First-principles data

LDA gives Cs2Pb2Cl3Br3 (Cm) a shortest Cl–neighbor distance in the first coordination shell of 2.762 Å and a d_max from Cl to its first coordination shell of 2.842 Å. PBE+D3(BJ) predicts that AuGaCl4 (C2/m) has a shortest Cl–neighbor distance in the first coordination shell of 2.358 Å and a d_max from Cl to its first coordination shell of 2.436 Å. PBEsol gives Ag3Cu2Cl5 (C2/m) a shortest Cl–neighbor distance in the first coordination shell of 2.281 Å and a d_max from Cl to its first coordination shell of 2.686 Å. rev-vdW-DF2 gives MnCl2 (C2/m) a shortest Cl–neighbor distance in the first coordination shell of 2.522 Å and a d_max from Cl to its first coordination shell of 2.529 Å.